Simulation summary

Ba2U2O7 in Imma was studied in DFT-HSE06, where its largest sphere-integrated U moment magnitude equals 0.89 Bohr magnetons.

Within DFT-HSE06, rhombohedral Cs3Rb3VBr8 in R-3m, #166 is found to have a largest sphere-integrated V moment magnitude of 2.65 Bohr magnetons.

monoclinic LaTaN3 in C2/m, #12 was studied in DFT-HSE06, where its largest sphere-integrated N moment magnitude equals 0.14 Bohr magnetons.

Within DFT-HSE06, monoclinic BaAg2IrF8 in P2/m, #10 is found to have a largest sphere-integrated Ir moment magnitude of 0.54 Bohr magnetons.

Within DFT-HSE06, monoclinic Ti3NbO8 in P2/m, #10 is found to have a largest sphere-integrated Ti moment magnitude of 0.19 Bohr magnetons.

Within DFT-HSE06, Bi5Ir2O12 in C2/m is found to have a largest sphere-integrated Ir moment magnitude of 0.57 Bohr magnetons and a largest sphere-integrated O moment magnitude of 0.15 Bohr magnetons.

Li2MnCl5 in Cm was studied in DFT-HSE06, where its largest sphere-integrated Mn moment magnitude equals 3.71 Bohr magnetons.

Within DFT-HSE06, monoclinic Cs3Cu2MnCl8 in P21/m, #11 is found to have a largest sphere-integrated Mn moment magnitude of 4.43 Bohr magnetons and a largest sphere-integrated Cu moment magnitude of 0.36 Bohr magnetons.

trigonal KAgFe2Br8 in P-3, #147 was studied in DFT-HSE06, where its largest sphere-integrated Fe moment magnitude equals 3.91 Bohr magnetons and its largest sphere-integrated Br moment magnitude equals 0.14 Bohr magnetons.

monoclinic AgMgNiCl6 in C2/c, #15 was studied in DFT-HSE06, where its largest sphere-integrated Ni moment magnitude equals 1.64 Bohr magnetons and its largest sphere-integrated Ag moment magnitude equals 0.39 Bohr magnetons.

Within DFT-HSE06, monoclinic Ba4PtSBr2 in P2/m, #10 is found to have a largest sphere-integrated Ba moment magnitude of 0.10 Bohr magnetons.

triclinic AgBiVO5 in P-1, #2 was studied in DFT-HSE06, where its largest sphere-integrated Ag moment magnitude equals 0.50 Bohr magnetons and its largest sphere-integrated O moment magnitude equals 0.11 Bohr magnetons.